[PBEsol] Mg2CdN2 (magnesium cadmium nitride) [I4/mmm]: elastic constant C33 = 328.6 GPa, elastic constant C44 = 28.02 GPa, Poisson's ratio (Hill average) = 0.300, longitudinal speed of sound in a polycrystal = 5.977 km/s, transverse speed of sound in a polycrystal = 3.194 km/s, elastic Debye temperature = 454.1 K
[mBEEF] B2PAs [Cm], biaxially strained by +1.2% in the (10-10) plane ({211} in cubic notation): calculated widest gap near the Fermi level = 1.295 eV, calculated gap between filled and empty levels = 1.295 eV
[r²SCAN] Sr2Ag intermetallic [I4/mcm], (101)-oriented surface, 7.9 Å thick: surface energy = 0.45 J/m2
[r²SCAN] BaGaAlTe4 [P4/nbm], (100) surface, 16.8 Å film: calculated band gap = 1.63 eV